First-principles data

PBEsol at r²SCAN's lattice predicts that a Te dopant on an As site paired with a C dopant on an As site in GaAs (q = 0, point group Cs) has a mean bond length d_C–Ga from the defect C to its 4 nearest Ga atoms (64-atom host supercell, 1×1×1 k-mesh) of 2.039 angstrom.